r2SCAN gives Sc₂Mn₃Rh in P6₃/mmc a stabilisation of the most favourable collinear or non-collinear magnetic structure with respect to FM of 164 meV per magnetic atom.
r2SCAN predicts that Th3RuPt2Al3 in P-62m has a density of 11.18 g/cm³, an E_compound − E_competing phases of -8 meV atom⁻¹, a cohesive energy per atom of 6.15 eV/atom and a total DOS at the Fermi energy of 0.53 per eV per atom.
HSE06 predicts that CsLi₃Zn₂Se₄ in P3̄m1 has a calculated E_g of 2.20 eV.
r2SCAN gives lithium tetrahydroborate in P4₂/nmc a cell volume per atom of 7.7 Å³/atom.
r2SCAN gives cadmium osmate in Fd3̄m a cell volume per atom of 12.0 Å³/atom.
r2SCAN predicts that La₂MnO₂Se₂ in Ibam has a largest site-resolved magnetic moment of 4.06 μB, a saturation magnetization of 0.00 T and an energy by which FM order is favored over the best competing order of -251 meV per magnetic atom.
r2SCAN gives LaPtSn in Imm2 a density of 10.19 g/cm³, a cohesive energy per atom of 5.42 eV/atom and a total DOS at the Fermi energy of 0.445 per eV per atom.
r2SCAN predicts that KTaS₂ in P6₃/mmc has a relative mass loss Δm/m_0 for the first S removal step of 7.5 %.
r²SCAN+U+rVV10 predicts that TiOI in Pmmn has a density of 4.88 g/cm³ and an E_compound − E_competing phases of 16 meV atom⁻¹.
r²SCAN+rVV10 predicts that potassium hexafluorotantalate(V) in F4̄3m has a formation energy from the elements of -3.45 eV/atom.
r2SCAN gives Zn₂MnCr₃O₈ in C2 a calculated minimum vertical gap between the valence and conduction bands of 1.16 eV.
r2SCAN gives Eu2SeF2 in P-3m1 a formation energy from the elements of -3.35 eV/atom.
LDA predicts that Nb2InC MAX phase in P63/mmc has a cell volume per atom of 15.2 Å³/atom.
HSE06 predicts that CmTaO₄ in C2/c has a calculated minimum vertical gap between the valence and conduction bands of 5.53 eV.
r2SCAN predicts that NaTlTe₂ in I4̄2d has a density of 5.00 g/cm³, an E_compound − E_competing phases of 65 meV atom⁻¹ and a cohesive energy per atom of 2.44 eV/atom.
r²SCAN+rVV10 predicts that Fe2O2Br in Immm has a calculated E_g of 0.00 eV.
r²SCAN+U predicts that α-manganese(IV) fluoride (element: Li) has a calculated E_g after Li filling of 0.00 eV.
r²SCAN+U gives Rb₂Mn₃F₁₂ in R3̄m a density of 3.53 g/cm³ and an E_compound − E_competing phases of 39 meV atom⁻¹.
r2SCAN predicts that La₂IrO₆ in P2₁/c has a total magnetic moment per atom of 0.00 μB per atom.
PBE predicts that Cs₂PtSb₂ in Cmmm has a cell volume per atom of 40.3 Å³/atom.
r2SCAN predicts that MoGa₂ in Fddd has a cell volume per atom of 15.2 Å³/atom.
r2SCAN gives rubidium hexafluorotantalate(V) in R3̄m a total magnetic moment per atom of 0.00 μB per atom.
r2SCAN predicts that Hf₃Os₃BeSi₂ in P6̄2m has a total magnetic moment per atom of 0.00 μB per atom.
r2SCAN gives B11 TiAu a formation energy from the elements of -0.47 eV/atom.